First-principles data

1. borosilicate glass with four B to 15 Si (modelled as Si30B8O72), reaction B-O + H2 → B-H + H-O of one molecule with one B-O bond, at one 1.37 Å bond picked for a low transition state, with the attacked B bonded to 3 O, and the leaving O to 1 B and 1 Si at an angle of 125° to the bond: PBE0-D3(BJ) on r²SCAN+rVV10 geometries (remark: not checked against measurements; the glass is a bond-switching model) insertion energy of the intact molecule from the gas phase to a site beside the bond in the empty glass -0.09 eV
2. HfAl2O5 glass, reaction Hf-O + H2 → Hf-H + H-O of one molecule with one Hf-O bond, at one 2.11 Å bond picked as typical, with the attacked Hf bonded to 7 O, and the leaving O to 2 Al and 1 Hf at angles of 100° and 101° to the bond: PBE0-D3(BJ) on r²SCAN+rVV10 geometries (remark: not checked against measurements; a learned potential made the glass; other bonds change too; the search is unsure in glasses with a metal) insertion energy of the intact molecule from the gas phase to a site beside the bond in the empty glass 0.87 eV
3. amorphous SiOCN network in which 11% of the atoms are hydrogen (simulation cell Si40O40N18C10H14), reaction Si-N + CH3OH → Si-OCH3 + H-N of one molecule with one Si-N bond, at one 1.78 Å bond picked as typical, with the attacked Si bonded to 1 O, 2 N and 1 C, and the leaving N to 3 Si at angles of 109° and 126° to the bond: r²SCAN on r²SCAN+rVV10 geometries (remark: not checked against measurements; the glass is a bond-switching model) insertion energy of the intact molecule from the gas phase to a site beside the bond in the empty glass 0.16 eV
4. hydrogenated amorphous silicon carbide (a-SiC:H, 42 at.% H, Si40C44H60 cell), reaction Si-CH3 + H2S → Si-SH + CH4 of one molecule with one Si-CH3 bond, at one 1.88 Å bond picked as typical, with the attacked Si bonded to 4 C, and the leaving C to 3 H and 1 Si at angles of 106°, 108° and 120° to the bond: rev-vdW-DF2 on r²SCAN+rVV10 geometries (remark: not checked against measurements; the glass is a bond-switching model) insertion energy of the intact molecule from the gas phase to a site beside the bond in the empty glass 0.51 eV
5. PSG with a 1:8 P:Si atomic ratio (modeled as Si32P4O74), reaction P=O + H2 → P(H)-OH of one molecule with one P=O bond, at one 1.45 Å bond picked for a low transition state, with the attacked P bonded to 4 O, and the double bond's O to 1 P: r²SCAN on r²SCAN+rVV10 geometries (remark: not checked against measurements; the glass is a bond-switching model) insertion energy of the intact molecule from the gas phase to a site beside the bond in the empty glass 0.25 eV
6. ZrSiO4 glass, reaction Si-O + H2 → Si-H + H-O of one molecule with one Si-O bond, at one 1.67 Å bond picked as typical, with the attacked Si bonded to 4 O, and the leaving O to 1 Si and 2 Zr at angles of 126° and 129° to the bond: r²SCAN on r²SCAN+rVV10 geometries (remark: not checked against measurements; a learned potential made the glass; the search is unsure in glasses with a metal) insertion energy of the intact molecule from the gas phase to a site beside the bond in the empty glass 0.23 eV
7. TiSi2O6 glass, reaction Si-O + H2O → Si-OH + H-O of one molecule with one Si-O bond, at one 1.61 Å bond picked as typical, with the attacked Si bonded to 4 O, and the leaving O to 1 Si and 1 Ti at an angle of 139° to the bond: r²SCAN+rVV10 (remark: not checked against measurements; a learned potential made the glass; other bonds change too; the search is unsure in glasses with a metal; counted from a lower form of the glass) insertion energy of the intact molecule from the gas phase to a site beside the bond in the empty glass -0.55 eV
8. Si4O5N2 glass, reaction Si-O + HBr → Si-Br + H-O of one molecule with one Si-O bond, at one 1.62 Å bond picked for a low transition state, with the attacked Si bonded to 2 O and 2 N, and the leaving O to 2 Si at an angle of 132° to the bond: r²SCAN+rVV10 (remark: not checked against measurements; a learned potential made the glass) insertion energy of the intact molecule from the gas phase to a site beside the bond in the empty glass -0.40 eV